Computed values

Crystal & Symmetry & System & Theory & Remark & Result \\
\hline
ferroelectric LiNbO3 & R3c & Pt on Nb's site & r²SCAN with HSE06 band edges & - & zero-phonon line for electron capture in charge state 0 3.13 eV; reorganisation energy λ for electron capture by a centre of charge 0 0.70 eV; avg. phonon energy (e⁻ capture at q = 0) 80 meV; lower limit of the Huang-Rhys parameter for electron capture at q = 0 8.8; configuration-coordinate crossing-point barrier for electron capture by the 0 charge state 2.11 eV; PL FWHM (300 K, electron capture, initial charge 0) 0.58 eV \\
MgZn₃Se₄ & P4̄3m, no. 215 & Pt atom occupying a Zn lattice site (PtZn), ordered alloy & DFT-HSE06 & - & zero-phonon energy for hole capture at a centre of charge -1 1.62 eV; relaxation energy for hole capture in charge state -1 0.77 eV; average phonon energy ⟨ħω⟩ for hole trapping at a defect of charge -1 16 meV; lower bound on the HR factor for hole capture at charge -1 48.1; classical barrier for nonradiative hole capture in charge state -1 0.23 eV; PL band maximum ħω_max for radiative capture of a VBM hole in charge state -1 0.85 eV \\
cuprite (cuprous oxide) & - & Rh atom occupying a Cu lattice site (RhCu) & r²SCAN with HSE06 band edges & - & zero-phonon line for electron capture in charge state +1 1.21 eV; reorganisation energy λ for electron capture by a centre of charge +1 0.09 eV; PL FWHM (300 K, electron capture, initial charge +1) 0.16 eV \\
yttrium aluminum garnet (YAG) & - & Pd atom occupying an Y lattice site (PdY) & DFT-HSE06 & - & zero-phonon line for electron capture in charge state 0 3.95 eV; reorganisation energy λ for electron capture by a centre of charge 0 1.53 eV; avg. phonon energy (e⁻ capture at q = 0) 58 meV; configuration-coordinate crossing-point barrier for electron capture by the 0 charge state 0.95 eV; E_em (radiative e⁻ capture, initial charge 0) 2.41 eV; PL FWHM (300 K, electron capture, initial charge 0) 0.78 eV \\
MgZnSe2 & P-4m2 & Pt on Mg's site, an ordered alloy & DD-RSH-CAM & - & zero-phonon energy for hole capture at a centre of charge -1 2.35 eV; relaxation energy for hole capture in charge state -1 0.92 eV; average phonon energy ⟨ħω⟩ for hole trapping at a defect of charge -1 17 meV; lower bound on the HR factor for hole capture at charge -1 54.0; classical barrier for nonradiative hole capture in charge state -1 0.56 eV; PL band maximum ħω_max for radiative capture of a VBM hole in charge state -1 1.44 eV \\
MgZn₇Se₈ & F4̄3m, no. 216 & C atom occupying a Se lattice site (CSe), ordered alloy, 16e Wyckoff site, mixed Zn3Mg1 coordination shell, average bond length 2.47 Å & DD-RSH-CAM & - & zero-phonon line for electron capture in charge state 0 2.16 eV; reorganisation energy λ for electron capture by a centre of charge 0 0.59 eV; avg. phonon energy (e⁻ capture at q = 0) 33 meV; lower limit of the Huang-Rhys parameter for electron capture at q = 0 18.1; configuration-coordinate crossing-point barrier for electron capture by the 0 charge state 1.04 eV; E_em (radiative e⁻ capture, initial charge 0) 1.57 eV \\
zirconium silicate & I4₁/amd, no. 141 & Ta atom occupying a Zr lattice site (TaZr) & DFT-HSE06 & this method missed its lab check on levels & zero-phonon energy for hole capture at a centre of charge 0 4.73 eV; relaxation energy for hole capture in charge state 0 0.91 eV; average phonon energy ⟨ħω⟩ for hole trapping at a defect of charge 0 96 meV; lower bound on the HR factor for hole capture at charge 0 9.5; classical barrier for nonradiative hole capture in charge state 0 3.98 eV; PL band maximum ħω_max for radiative capture of a VBM hole in charge state 0 3.81 eV \\
tetragonal perovskite barium titanate & - & Er atom occupying a Ba lattice site (ErBa) & DD-RSH-CAM & the perfect host is probably unstable at 0 K; this method missed its lab check on levels & zero-phonon energy for hole capture at a centre of charge 0 3.66 eV; relaxation energy for hole capture in charge state 0 1.09 eV; average phonon energy ⟨ħω⟩ for hole trapping at a defect of charge 0 84 meV; lower bound on the HR factor for hole capture at charge 0 13.0; classical barrier for nonradiative hole capture in charge state 0 1.51 eV; PL band maximum ħω_max for radiative capture of a VBM hole in charge state 0 2.57 eV \\
rutile GeO2 & P42/mnm & Ca on Ge's site & DD-RSH-CAM & - & zero-phonon line for electron capture in charge state -1 3.13 eV; reorganisation energy λ for electron capture by a centre of charge -1 1.55 eV; avg. phonon energy (e⁻ capture at q = -1) 61 meV; lower limit of the Huang-Rhys parameter for electron capture at q = -1 25.5; configuration-coordinate crossing-point barrier for electron capture by the -1 charge state 0.40 eV; E_em (radiative e⁻ capture, initial charge -1) 1.58 eV \\
GeSi₃ & P4̄m2, no. 115 & P in an interstitial position (Pᵢ), ordered alloy & DD-RSH-CAM & a lower state may be missing; a charge may not be stable; this method missed its lab check on levels & zero-phonon energy for hole capture at a centre of charge 0 0.44 eV \\
GeAsSe & Pnna, no. 52 & Au in an interstitial position (Auᵢ) & r²SCAN+rVV10 with HSE06 band edges & a lower state may be missing & zero-phonon energy for hole capture at a centre of charge -1 1.46 eV; relaxation energy for hole capture in charge state -1 0.33 eV; FWHM at 300 K of the luminescence from hole capture by a centre of charge -1 0.31 eV \\
Zn₄SeS₃ & P4̄3m, no. 215 & Ge atom occupying a Se lattice site (GeSe), ordered alloy & r²SCAN with HSE06 band edges & - & zero-phonon energy for hole capture at a centre of charge -1 1.71 eV; relaxation energy for hole capture in charge state -1 0.41 eV; average phonon energy ⟨ħω⟩ for hole trapping at a defect of charge -1 24 meV; lower bound on the HR factor for hole capture at charge -1 17.2; classical barrier for nonradiative hole capture in charge state -1 1.04 eV; FWHM at 300 K of the luminescence from hole capture by a centre of charge -1 0.35 eV \\
cristobalite-like GeSe2 & I-42d & interstitial W & DFT-HSE06 & a lower state may be missing; this method missed its lab check on levels & zero-phonon line for electron capture in charge state +2 1.28 eV; reorganisation energy λ for electron capture by a centre of charge +2 0.21 eV; avg. phonon energy (e⁻ capture at q = +2) 19 meV; lower limit of the Huang-Rhys parameter for electron capture at q = +2 10.9; configuration-coordinate crossing-point barrier for electron capture by the +2 charge state 1.40 eV; E_em (radiative e⁻ capture, initial charge +2) 1.08 eV \\
AlSb & F-43m & interstitial Mn & DFT-HSE06 & a lower state may be missing; this method missed its lab check on levels & zero-phonon line for electron capture in charge state +2 0.94 eV; reorganisation energy λ for electron capture by a centre of charge +2 0.36 eV; E_em (radiative e⁻ capture, initial charge +2) 0.58 eV; PL FWHM (300 K, electron capture, initial charge +2) 0.33 eV \\
rhombohedral Bi2Te3 & R-3m & interstitial Ru & DFT-HSE06 & a lower state may be missing; a charge may not be stable; this method missed its lab check on levels & zero-phonon energy for hole capture at a centre of charge +1 0.60 eV; relaxation energy for hole capture in charge state +1 0.14 eV; average phonon energy ⟨ħω⟩ for hole trapping at a defect of charge +1 12 meV; lower bound on the HR factor for hole capture at charge +1 11.3; classical barrier for nonradiative hole capture in charge state +1 0.38 eV; PL band maximum ħω_max for radiative capture of a VBM hole in charge state +1 0.46 eV \\
germanium-I & - & substitutional Ti atom (TiGe) & DD-RSH-CAM & an unsure finite-size correction; this method missed its lab check on levels & zero-phonon line for electron capture in charge state 0 0.44 eV; reorganisation energy λ for electron capture by a centre of charge 0 0.05 eV; E_em (radiative e⁻ capture, initial charge 0) 0.38 eV; PL FWHM (300 K, electron capture, initial charge 0) 0.12 eV \\
luzonite Ga3AlAs4 & P-43m & K on Al's site, an ordered alloy & DFT-HSE06 & a charge may not be stable & zero-phonon line for electron capture in charge state -1 0.85 eV; reorganisation energy λ for electron capture by a centre of charge -1 0.24 eV; avg. phonon energy (e⁻ capture at q = -1) 22 meV; lower limit of the Huang-Rhys parameter for electron capture at q = -1 11.1; configuration-coordinate crossing-point barrier for electron capture by the -1 charge state 0.38 eV; E_em (radiative e⁻ capture, initial charge -1) 0.61 eV \\
Al8SbAs7 & F-43m & W on Al's site, an ordered alloy, on the 16e site with 3 As + 1 Sb neighbours at a mean 2.49 Å & DD-RSH-CAM & - & zero-phonon energy for hole capture at a centre of charge 0 1.18 eV; relaxation energy for hole capture in charge state 0 0.21 eV; average phonon energy ⟨ħω⟩ for hole trapping at a defect of charge 0 28 meV; lower bound on the HR factor for hole capture at charge 0 7.6; classical barrier for nonradiative hole capture in charge state 0 1.13 eV; PL band maximum ħω_max for radiative capture of a VBM hole in charge state 0 0.97 eV \\